Task: estimate the HISS result for Mo₂TiSe₆ (C2/m, No. 12).
Answer: calculated energy gap 0.00 eV

Task: estimate the HSE06+D3(BJ) result for TeSe₂ (C2/m, No. 12) (-4.5% biaxial strain in the (100) plane, other dimensions held).
Answer: calculated energy gap 1.10 eV